r²SCAN + spin-orbit coupling gives K2TlPaTe4 [P2/m] a valence spin splitting of 0.00 meV, a valence spin splitting coefficient α of 0.00 eV Å, a conduction spin splitting of 0.00 meV and a conduction spin splitting coefficient α of 0.00 eV Å.